Task: estimate the GGA-PBEsol result for the band of the O-H stretch of OH bonded to Si (3 modes per cell) at the reacting site before the step O-H* + Hf(OMe)4 → O-Hf(OMe)3* + MeOH on α-cristobalite SiO2(101) with 4.9 single silanols per nm² (1.6 nm² cell) (remark: not checked against measurements).
Answer: infrared intensity (per cell, field normal to the surface) 4.0 km/mol

Task: estimate the GGA-PBEsol result for the band of the C-C stretch of CH3 bonded to C (mixed with the rock of CH3 bonded to C; one mode per cell) at the reacting site after the step N-H* + Hf(NEtMe)4 → N-Hf(NEtMe)3* + HNEtMe on β-Si3N4(0001) with 6.0 NH2 and 6.0 NH per nm² (1.5 nm² cell) (remark: not checked against measurements; the product may have lower forms; rough, from few k-points).
Answer: infrared intensity (per cell, summed over both in-plane directions) 1.1 km/mol

Task: estimate the GGA-PBEsol result for the band of the twist of CH2 bonded to C and N (3 modes per cell) at the reacting site after the step Si-H* + Hf(NEtMe)4 → Si-Hf(NEtMe)3* + HNEtMe on fully H-covered Si(111) surface (one terminal H per first-layer Si) (1.2 nm² per periodic cell) (remark: not checked against measurements; the product may have lower forms; rough, from few k-points).
Answer: infrared intensity (per cell, summed over both in-plane directions) 17 km/mol

Task: estimate the rev-vdW-DF2 result for the band of the O-H stretch of hydrogen-bonded OH bonded to two Al (one mode per cell) at the reacting site before the step O-H* + MoF6 → O-MoF5* + HF on hydroxylated α-Al2O3(0001) with a bridging OH density of 15.3 nm⁻² (1.4 nm² per periodic cell) (remark: not checked against measurements).
Answer: infrared intensity (per cell, field normal to the surface) 0.2 km/mol

Task: estimate the r2SCAN+rVV10 result for the band of the umbrella of CH3 bonded to N (2 modes per cell) at the reacting site after the step O-H* + SiMe2(NMe2)2 → O-SiMe2(NMe2)* + HNMe2 on hydroxylated monoclinic HfO2(-111) slab carrying 2.3 bridging and 2.3 terminal OH groups per square nanometer (1.3 nm² per periodic cell) (remark: not checked against measurements; the product may have lower forms).
Answer: infrared intensity (per cell, field normal to the surface) 0.3 km/mol

Task: estimate the GGA-PBEsol result for the band of the rock of CH3 bonded to Si (the highest in wavenumber of 3 such; one mode per cell) at the reacting site after the step SiMe3(NMe2) → SiMe3* + NMe2* on bare AlN(10-10) (0.9 nm² per periodic cell) (remark: not checked against measurements; the product may have lower forms).
Answer: infrared intensity (per cell, field normal to the surface) 67 km/mol

Q: What does GGA-PBEsol give for the band of the bend of GeH bonded to three Ge (2 modes per cell) at the reacting site after the step Si2H6(g) → Si2H5* + H* (at neighbouring atoms of two dimers in one row (bare Ge and bare Ge)) on bare Ge(001)-2×1 (2.6 nm² per periodic cell) (remark: not checked against measurements; the product may have lower forms; rough, from few k-points)?
A: The infrared intensity (per cell, summed over both in-plane directions) is 830 km/mol.

Task: estimate the GGA-PBEsol result for the band of the rock of CH2 bonded to C and S (mixed with the rock of CH3 bonded to C; one mode per cell) at the reacting site after the step EtSH → SEt* + H* (EtSH dissociates at a bond to H) on bare (0001)-oriented Co (0.8 nm² per periodic cell) (remark: not checked against measurements; the product may have lower forms).
Answer: infrared intensity (per cell, field normal to the surface) 0.1 km/mol